DFT results

TiN(001)/monoclinic HfO₂(010)/TiN(001) capacitor, Ti atom (bonded to 5 N at 2.01 to 2.24 Å and 1 O at 2.19 Å; in the electrode's outer plane) in a stack by r2SCAN ΔSCF (remark: atoms' shifts narrowly missed their lab check; one small model of the interface; the stack has a lower, rebuilt form) -> core-level Ti 2p3/2 binding energy (from the Fermi level, calibrated to one measured line) 455.14 eV, core-level Ti 2p binding-energy shift (relative to the mean line inside the electrode) 0.05 eV
anatase titania, F_O–Al_Ti, ground-state structure at each charge state q by HSE06 hybrid DFT (remark: not checked against measurements) -> change in formation energy at a hydrostatic volume change of -1.5% (charge 0) -46 meV, change in formation energy at a hydrostatic volume change of +1.5% (charge 0) 38 meV, change in formation energy at -2% biaxial strain in the (001) plane (charge 0) -58 meV, change in formation energy at +2% biaxial strain in the (001) plane (charge 0) 1 meV, change in formation energy at -1% strain under uniaxial stress along [100] in the most favourable orientation (charge 0) -14 meV, change in formation energy at +1% strain under uniaxial stress along [100] in the most favourable orientation (charge 0) 1 meV
wz-Al₀.₇₅Sc₀.₂₅N:Zn,Zr with 8.33% Zn and 8.33% Zr as percentages of all cation sites, zero external stress, random alloy modelled by one Al₂₈Sc₁₂Zr₄Zn₄N₄₈ SQS by r2SCAN+rVV10 (remark: this method missed its lab check) -> optical permittivity perpendicular to c 5.28, optical permittivity along c 5.56
amorphous ternary oxide containing indium and zinc in a mole ratio of 1 to 3, O atom (bonded to 4 Zn; 2.62 Å from the defect) at interstitial H (charge -1; as H on metal; nearest metals Zn at 1.8 Å, Zn at 1.9 Å, In at 2.1 Å, Zn at 2.9 Å and Zn at 3.0 Å) by r2SCAN meta-GGA (remark: not checked against measurements; a learned potential made the glass; usually not the lowest form at this charge; without the cell's charged background, about 0.2 eV higher per unit of positive charge; with the core hole its sign may differ) -> initial-state O 1s binding-energy shift (relative to its element's mean in the defect-free film) -0.45 eV, initial-state O 1s binding-energy shift (relative to the same atom without the defect) -0.38 eV